Task: estimate the r²SCAN+rVV10 result for Hf₀.₅Zr₀.₅O₂ with the monoclinic P21/c structure, Sc acceptors on 6.25% of the cation sublattice, O-site vacancies (1.56%) providing charge compensation (film constrained in plane to the (001) net of the polar phase, biaxially strained by +1%, own lowest-energy orientation, alloy modeled by one Hf₁₅Zr₁₅Sc₂O₆₃ SQS).
Answer: mean Born dynamical charge of Sc 3.88 e, mean Born dynamical charge of Hf 5.14 e, mean Born dynamical charge of Zr 5.22 e and mean Born dynamical charge of O -2.59 e

Q: What does r²SCAN+rVV10 give for Hf₀.₅Zr₀.₅O₂ with the monoclinic P21/c structure, Sc acceptors on 12.5% of the cation sublattice, O-site vacancies (3.12%) providing charge compensation (film constrained in plane to the (001) net of the polar phase, biaxially strained by -2%, own lowest-energy orientation, alloy modeled by one Hf₁₄Zr₁₄Sc₄O₆₂ SQS)?
A: The mean Born dynamical charge of Sc is 3.90 e, the mean Born dynamical charge of Hf is 5.13 e, the mean Born dynamical charge of Zr is 5.19 e and the mean Born dynamical charge of O is -2.58 e.

Task: estimate the r²SCAN+rVV10 result for tetragonal P42/nmc HfO₂ with Sc substituting 12.5% of the cation sites and charge-compensating vacancies on 3.12% of the O sites (film constrained in plane to the (111) net of the polar phase, biaxially strained by 0%, own lowest-energy orientation, alloy modeled by one Hf₂₈Sc₄O₆₂ SQS) (remark: the tetragonal cell is distorted, and is tetragonal only on average).
Answer: mean Born dynamical charge of Sc 3.88 e, mean Born dynamical charge of Hf 5.19 e and mean Born dynamical charge of O -2.59 e

Task: estimate the r²SCAN+rVV10 result for tetragonal P42/nmc Hf₀.₇₅Zr₀.₂₅O₂ with Sc substituting 6.25% of the cation sites and charge-compensating vacancies on 1.56% of the O sites (stress-free, Hf₂₃Zr₇Sc₂O₆₃ SQS supercell, one configuration).
Answer: mean Born dynamical charge of Sc 3.94 e, mean Born dynamical charge of Hf 5.27 e, mean Born dynamical charge of Zr 5.39 e and mean Born dynamical charge of O -2.65 e

Task: estimate the r²SCAN+rVV10 result for polar orthorhombic (Pca21) HfO2 with Sc on 6.25% of the cation sites and compensating vacancies on 1.56% of the O sites ((001) film at -1% biaxial strain, one quasi-random Hf30Sc2O63 cell).
Answer: mean Born dynamical charge of Sc 3.91 e, mean Born dynamical charge of Hf 5.18 e and mean Born dynamical charge of O -2.59 e

Task: estimate the r²SCAN+rVV10 result for tetragonal (P42/nmc) ZrO2 with Sc on 6.25% of the cation sites, compensating vacancies on 1.56% of the O sites and uncompensated vacancies on 3.12% of the O sites (stress-free, one quasi-random Zr30Sc2O61 cell).
Answer: mean Born dynamical charge of Sc 4.02 e, mean Born dynamical charge of Zr 5.31 e and mean Born dynamical charge of O -2.74 e

Q: What does r²SCAN+rVV10 give for ZrO₂ (polar orthorhombic, No. 29) doped with Sc and Nb on 12.5% and 12.5% of the cation sites respectively (stress-free, Zr₂₄Sc₄Nb₄O₆₄ SQS supercell, one configuration)?
A: The mean Born dynamical charge of Sc is 4.07 e, the mean Born dynamical charge of Zr is 5.41 e, the mean Born dynamical charge of Nb is 6.29 e and the mean Born dynamical charge of O is -2.68 e.

Q: What does r²SCAN+rVV10 give for tetragonal P42/nmc ZrO₂ with Sc substituting 6.25% of the cation sites and charge-compensating vacancies on 1.56% of the O sites (film constrained in plane to the (111) net of the polar phase, biaxially strained by +2%, own lowest-energy orientation, alloy modeled by one Zr₃₀Sc₂O₆₃ SQS) (remark: the tetragonal cell is distorted, and is tetragonal only on average)?
A: The mean Born dynamical charge of Sc is 3.90 e, the mean Born dynamical charge of Zr is 5.35 e and the mean Born dynamical charge of O is -2.67 e.